DFT results

formula  symmetry  case  functional  remark  result
LiBeAs  #186  -  EV93  -  hole mass (harmonic mean over directions) 0.230 m_e
Rb<sub>2</sub>SrZn<sub>2</sub>S<sub>4</sub>  #12  -  DFT-PBEsol  doubtful  hole mass (harmonic mean over directions) 0.943 m_e
Pb<sub>6</sub>S<sub>2</sub>SeTe<sub>3</sub>  #12  -  DFT (LDA)  doubtful  hole mass (harmonic mean over directions) 0.117 m_e
Ca5Mg3C16  Fmmm  -  DFT-PBEsol  -  hole mass (harmonic mean over directions) 1.845 m_e
CsGaO<sub>2</sub>  #12  -  DFT-r2SCAN  -  hole mass (harmonic mean over directions) 0.896 m_e; shear modulus (Hill average) 46.50 GPa; Young's modulus (Hill average) 122.5 GPa; Poisson's ratio (Hill average) 0.317; longitudinal speed of sound in a polycrystal 5.136 km/s; transverse speed of sound in a polycrystal 2.658 km/s
Te<sub>2</sub>AsPS  #12  -  r2SCAN+D3(BJ)  doubtful  hole mass (harmonic mean over directions) 0.286 m_e
SrAgBiSe3  P21/m  -  DFT-PBEsol  -  hole mass (harmonic mean over directions) 1.188 m_e; shear modulus (Hill average) 21.58 GPa; Young's modulus (Hill average) 55.57 GPa; Poisson's ratio (Hill average) 0.287; longitudinal speed of sound in a polycrystal 3.284 km/s
CsRbSb2S4  C2  -  vdW-DF-C09  -  hole mass (harmonic mean over directions) 2.152 m_e
Hg2Mg2SSe3  Cm  -  DFT-r2SCAN  -  hole mass (harmonic mean over directions) 0.216 m_e
NiPO4  I4_1md  -  DFT-r2SCAN  -  hole mass (harmonic mean over directions) 2.093 m_e; largest spin moment on one atom 0.982 μB
Pb<sub>4</sub>SnTe<sub>5</sub>  #139  -  DFT-r2SCAN  -  hole mass (harmonic mean over directions) 0.133 m_e
Zr2Sn2S7Se  Pm  sheet, 1 layer  DFT (LDA)  doubtful: the gap is so narrow that the bands may be inverted  hole mass (harmonic mean over directions) 0.327 m_e
V<sub>2</sub>CdBr<sub>6</sub>  #12  -  r2SCAN+D3(BJ)-ATM  not the ground state; doubtful  hole mass (harmonic mean over directions) 5.265 m_e
PbSn<sub>2</sub>S<sub>2</sub>Se  #36  -  DFT-PBEsol  -  hole mass (harmonic mean over directions) 0.645 m_e; shear modulus (Hill average) 21.35 GPa; Young's modulus (Hill average) 53.48 GPa; Poisson's ratio (Hill average) 0.253; longitudinal speed of sound in a polycrystal 3.211 km/s
Ba<sub>3</sub>Be<sub>3</sub>As<sub>2</sub>PH<sub>3</sub>  #146  -  revTPSS  -  hole mass (harmonic mean over directions) 1.035 m_e; energy of mixing from BaBePH and BaBeAsH in the P3m1 structure -0.237 meV/atom
CsRbK2Sr4Bi4  I4mm  -  DFT-PBEsol  -  hole mass (harmonic mean over directions) 0.710 m_e; energy of mixing from RbKSr2Bi2 and CsKSr2Bi2 in the P4mm structure 0.102 meV/atom
SrCaMgAsSb  #36  -  HLE16  -  hole mass (harmonic mean over directions) 0.730 m_e
K<sub>2</sub>HOCl  #11  -  WC  doubtful  hole mass (harmonic mean over directions) 3.247 m_e
RbSeS<sub>2</sub>  #1  -  MGGAC  -  hole mass (harmonic mean over directions) 1.320 m_e
CsNa<sub>2</sub>TaS<sub>4</sub>  #121  -  DFT-HSE06  doubtful  hole mass (harmonic mean over directions) 2.117 m_e
Al2InGaP3Sb  Amm2  -  r2SCAN+rVV10+SOC  -  hole mass (harmonic mean over directions) 0.205 m_e; energy of mixing from In3GaP3Sb and Al3GaP3Sb in the Amm2 structure -9.998 meV/atom
Hg<sub>2</sub>Zn<sub>3</sub>Se<sub>4</sub>Te  #44  -  DFT-r2SCAN  doubtful: the gap is so narrow that the bands may be inverted  hole mass (harmonic mean over directions) 0.091 m_e
InGaSe<sub>2</sub>  #156  nanosheet, 2-layer slab  rev-vdW-DF2  -  hole mass (harmonic mean over directions) 2.334 m_e
Sr<sub>4</sub>PSbI<sub>2</sub>  #10  -  TM  doubtful  hole mass (harmonic mean over directions) 0.579 m_e
GaAlBAs<sub>3</sub>  #44  -  r2SCAN+D3(BJ)  -  hole mass (harmonic mean over directions) 0.203 m_e
SrMgO<sub>2</sub>  #152  -  DFT-r2SCAN  -  hole mass (harmonic mean over directions) 3.309 m_e; shear modulus (Hill average) 42.25 GPa; Young's modulus (Hill average) 110.4 GPa; elastic constant C11 159.8 GPa; elastic constant C12 78.56 GPa; elastic constant C13 58.25 GPa
HfZr2S3Se3  Cm  -  BEEF-vdW  -  hole mass (harmonic mean over directions) 0.292 m_e
SrPbSe<sub>2</sub>  #123  -  vdW-DF3-opt2  -  hole mass (harmonic mean over directions) 0.152 m_e
Mg<sub>2</sub>ZnN<sub>2</sub>  #12  -  DFT-PBEsol  doubtful  hole mass (harmonic mean over directions) 0.377 m_e
SrSn<sub>2</sub>Te<sub>3</sub>  #164  -  DFT-PBEsol  -  hole mass (harmonic mean over directions) 0.166 m_e; shear modulus (Hill average) 25.02 GPa; Young's modulus (Hill average) 62.74 GPa; elastic constant C11 73.13 GPa; elastic constant C12 18.90 GPa
FrPbBi  Imm2  -  MS1  doubtful  hole mass (harmonic mean over directions) 0.602 m_e
CuAlTe2  Pm  -  r2SCAN+D3(BJ)  -  hole mass (harmonic mean over directions) 0.352 m_e